Formula & Symmetry & Method & Remark & Result \\
\hline
CsAu$_{2}$As & Cmcm, #63 & r2SCAN+rVV10 shifted to the HSE06 gap & - & direct-transition absorption coefficient α(589 nm) 12 per μm \\
C$_{18}$H$_{8}$B$_{2}$N$_{4}$S$_{4}$ & P-1, #2 & r2SCAN+rVV10 shifted to the HSE06 gap & - & direct-transition absorption coefficient α(589 nm) 13 per μm \\
Pr$_{2}$GeBrCl & P3m1, #156 & r2SCAN+rVV10 shifted to the HSE06 gap & 4f levels left out & direct-transition absorption coefficient α(589 nm) 33 per μm \\
Rb2Hg2IrO6 & P-1 & r2SCAN shifted to the HSE06 gap & - & direct-transition absorption coefficient α(589 nm) 9.5 per μm \\
Cs$_{4}$PtAs$_{2}$ & R-3m, #166 & r2SCAN+rVV10 shifted to the HSE06 gap & - & direct-transition absorption coefficient α(589 nm) 25 per μm \\
Cs$_{2}$N$_{2}$Br & C2/m, #12 & r2SCAN+rVV10 shifted to the HSE06 gap & - & direct-transition absorption coefficient α(589 nm) 26 per μm \\
K$_{3}$EuF$_{7}$ & Cm, #8 & r2SCAN shifted to the HSE06 gap & - & direct-transition absorption coefficient α(589 nm) 6.6 per μm \\
SbICl$_{4}$ & P1, #1 & r2SCAN+rVV10 shifted to the HSE06 gap & - & direct-transition absorption coefficient α(589 nm) 22 per μm \\
RbSnVCl6 & P312 & r2SCAN+U+rVV10 shifted to the HSE06 gap & - & direct-transition absorption coefficient α(589 nm) 11 per μm \\
Rb$_{4}$CdSb$_{2}$ & R-3m, #166 & r2SCAN+rVV10 shifted to the HSE06 gap & - & direct-transition absorption coefficient α(589 nm) 3.8 per μm \\
C14H15N3 & P-1 & r2SCAN+rVV10 shifted to the HSE06 gap & - & direct-transition absorption coefficient α(589 nm) 11 per μm \\
K$_{3}$YSb$_{2}$Te$_{6}$ & C2/m, #12 & r2SCAN+rVV10 shifted to the HSE06 gap & - & direct-transition absorption coefficient α(589 nm) 6.9 per μm \\
Ag2BiF6 & C2/m & r2SCAN shifted to the HSE06 gap & - & direct-transition absorption coefficient α(589 nm) 4.3 per μm \\
FrCuBr$_{3}$ & I4/mmm, #139 & r2SCAN+rVV10 shifted to the HSE06 gap & - & direct-transition absorption coefficient α(589 nm) 22 per μm \\
Fr$_{4}$HgSb$_{2}$ & R-3m, #166 & r2SCAN+rVV10 shifted to the HSE06 gap & - & direct-transition absorption coefficient α(589 nm) 8.0 per μm \\
Cs$_{2}$CuBrCl$_{6}$ & I4/mmm, #139 & r2SCAN+rVV10 shifted to the HSE06 gap & - & direct-transition absorption coefficient α(589 nm) 35 per μm \\
Sc$_{2}$GeBr$_{2}$ & R-3m, #166 & r2SCAN+rVV10 shifted to the HSE06 gap & - & direct-transition absorption coefficient α(589 nm) 25 per μm \\
BaMo$_{2}$O$_{3}$(PO$_{4}$)(P$_{2}$O$_{7}$) & Cc, #9 & r2SCAN+U shifted to the HSE06 gap & - & direct-transition absorption coefficient α(589 nm) 4.3 per μm \\
PtC$_{8}$H$_{12}$S$_{4}$ & P-1, #2 & r2SCAN+rVV10 shifted to the HSE06 gap & - & direct-transition absorption coefficient α(589 nm) 5.8 per μm \\
Ag$_{2}$HfF$_{7}$ & C2/c, #15 & r2SCAN shifted to the HSE06 gap & - & direct-transition absorption coefficient α(589 nm) 7.5 per μm; ideal solar conversion efficiency of a 0.5 micron thick PV cell without phonon-assisted absorption 19.3 % \\
Cs2PdI2Br4 & I4/mmm & r2SCAN+rVV10 shifted to the HSE06 gap & - & direct-transition absorption coefficient α(589 nm) 34 per μm; ideal solar conversion efficiency of a 0.5 micron thick PV cell without phonon-assisted absorption 23.4 % \\
3R-ZrCl$_{2}$ & - & r2SCAN+rVV10 shifted to the HSE06 gap & - & direct-transition absorption coefficient α(589 nm) 4.6 per μm; ideal solar conversion efficiency of a 0.5 micron thick PV cell without phonon-assisted absorption 13.4 % \\
BaNbO$_{2}$N & P4/mmm, #123 & r2SCAN shifted to the HSE06 gap & - & direct-transition absorption coefficient α(589 nm) 14 per μm \\
RbCoSeCl$_{6}$ & P1, #1 & r2SCAN+U+rVV10 shifted to the HSE06 gap & - & direct-transition absorption coefficient α(589 nm) 7.8 per μm \\
CrAt$_{2}$ & C2/m, #12 & r2SCAN+rVV10 shifted to the HSE06 gap & - & direct-transition absorption coefficient α(589 nm) 3.4 per μm \\
Cs$_{3}$AuGe$_{4}$ & Pmmn, #59 & r2SCAN shifted to the HSE06 gap & - & direct-transition absorption coefficient α(589 nm) 21 per μm \\
La4TiO4Se4 & C2/m & r2SCAN shifted to the HSE06 gap & - & direct-transition absorption coefficient α(589 nm) 5.0 per μm \\
Sr2Ag(BO3)2 & C2/m & r2SCAN shifted to the HSE06 gap & - & direct-transition absorption coefficient α(589 nm) 45 per μm \\
Au$_{2}$SeCl$_{2}$ & P-1, #2 & r2SCAN+rVV10 shifted to the HSE06 gap & - & direct-transition absorption coefficient α(589 nm) 53 per μm \\
AgMoBrCl$_{6}$ & P1, #1 & r2SCAN+rVV10 shifted to the HSE06 gap & - & direct-transition absorption coefficient α(589 nm) 16 per μm \\
C46H26Cl6 & P-1 & r2SCAN+rVV10 shifted to the HSE06 gap & - & direct-transition absorption coefficient α(589 nm) 7.8 per μm \\
La$_{3}$BeTiS$_{7}$ & P6$_{3}$, #173 & r2SCAN shifted to the HSE06 gap & - & direct-transition absorption coefficient α(589 nm) 4.1 per μm \\